compound & case & method & remark & result \\
\hline
an As vacancy with added F near the interface of Al2O3 on cation-terminated In0.5Ga0.5As(001) & 7.9 Å into the In0.5Ga0.5As from interface 1, the upper cation-terminated (001) face of In0.5Ga0.5As against Al2O3 & TASK & one site in one model; one charge is only metastable; the same calculation in HSE06 missed its lab check & +1/0 trap level above the In0.5Ga0.5As valence band edge -0.25 eV \\
an In vacancy near the interface of pseudomorphic In0.5Ga0.5As on InP(001) & 6.7 Å into the InP from interface 1, at a site bonded to 4 P & DFT-HSE06 & one site in one model; a metastable level; the defect moves or rebonds away from this site; not converged with the cell's size; this method missed its lab check & -1/-2 trap level above the In0.5Ga0.5As valence band edge 0.35 eV; thermodynamic transition level (-1/-2), energy below the conduction band edge of In0.5Ga0.5As 0.17 eV; -1/-2 trap level above the InP valence band edge 0.81 eV; thermodynamic transition level (-1/-2), energy below the conduction band edge of InP 0.51 eV \\